Calculated properties

Within MACE-MPA-0 (machine-learned potential), Mg3Sb2P4 (space group No. 215) (+1.2% isotropic strain within the (001) plane) is found to have a strain energy of 1.288 meV per atom and a mean in-plane stress σ∥ (positive = tensile) of 0.679 GPa.
Within PBE+D3(BJ), WReS3Te (space group No. 156) is found to have an enthalpy of formation of -0.40 eV/atom.